Calculated properties

We ran detailed balance with unit sticking on optB88-vdW//rev-vdW-DF2 on SiH3N(C(CH3)(NCH(CH3)2))(CH(CH3)2) adsorbed on Ni-terminated δ-Ni2Si(100) (axes b < a < c) (remark: the same calculation in rev-vdW-DF2 missed its lab check on binding energies) and found that its log10 of the desorption rate constant in s⁻¹ (200 °C) is -9.0, its log10 of the desorption rate constant in s⁻¹ (300 °C) is -4.0 and its log10 of the desorption rate constant in s⁻¹ (400 °C) is -0.4.